Calculated properties

InSbO₄ [P2₁/c] by HSE -> calculated bandgap 2.45 eV
YNdTe₃ [Cmcm] by r²SCAN -> crystallographic density Dx 6.11 g/cm³, energy relative to competing phases 20 meV/atom
CoYO₃ [P2₁/m], element: O, temperature: 1200, vacancies: 2 by PET-MAD, by classical dynamics -> log₁₀ of the MD-simulated 1200 K O ionic conductivity σ (O vacancy fraction 2%, universal MLIP, may be an upper limit) -0.81 S/cm, Arrhenius barrier E_act for O diffusion at a vacancy fraction of 2% on O sites, by MD with a universal ML force field 0.54 eV
Os₄LaB₄ [P4₂/n] by r²SCAN -> volume per atom 12.9 Å³ per atom
Rh₅ScCsAs₂ [P4/mmm] by GGA-PBE -> formation energy -0.55 eV atom⁻¹
Sn₂Pt₅Ir [I4mm] by r²SCAN -> magnetic moment 0.00 Bohr magnetons per atom
TlLaO2 [P-3m1] by r²SCAN -> crystallographic density Dx 7.91 g/cm³, energy relative to competing phases 13 meV/atom, atomisation energy per atom 5.46 eV atom⁻¹
HfAsSe [P4/nmm] by r2SCAN+rVV10 -> volume per atom 19.3 Å³ per atom